Calculated properties

[r²SCAN] Na2Mn(NH2)4 (P21/c): K/G = 1.69, compressional wave velocity = 4.30 km s⁻¹, transverse acoustic velocity = 2.47 km s⁻¹, mean acoustic wave velocity = 2.74 km s⁻¹, θ_Debye = 388 K, minimal lattice thermal conductivity (k_min) = 1.2 W/m-K
[r2SCAN+rVV10] C18H28N2O2 (No. 2): K/G = 2.03, compressional wave velocity = 3.99 km s⁻¹, transverse acoustic velocity = 2.18 km s⁻¹, mean acoustic wave velocity = 2.43 km s⁻¹, θ_Debye = 365 K, minimal lattice thermal conductivity (k_min) = 1.2 W/m-K
[r2SCAN+rVV10] C4H10Cl4O2W (No. 9): K/G = 2.18, compressional wave velocity = 2.69 km s⁻¹, transverse acoustic velocity = 1.43 km s⁻¹, mean acoustic wave velocity = 1.60 km s⁻¹, θ_Debye = 206 K, minimal lattice thermal conductivity (k_min) = 0.58 W/m-K
[r²SCAN] Y2Rh3PdGa4 (P-4m2) (remark: metallic, and in good metals electrons carry most of the heat): K/G = 4.76, compressional wave velocity = 4.60 km s⁻¹, transverse acoustic velocity = 1.87 km s⁻¹, mean acoustic wave velocity = 2.11 km s⁻¹, θ_Debye = 241 K, minimal lattice thermal conductivity (k_min) = 0.68 W/m-K